Calculated properties

Calculations on a (11-20) slab of Ba-Pd-Zn-Al compound BaPdZnAl (R3m) (film 4.4 angstroms in thickness) with DFT (LDA) yield an E_vac − E_F of 3.3 eV.